Calculated properties

Calculations on Mg16TeSe8S7 (I-42m, No. 121) with r2SCAN with spin-orbit coupling yield a r2SCAN Rashba fraction of the CBM spin texture of 0.00 % and a valley splitting Δv of the valence band edge at the r²SCAN level of 0.000 meV.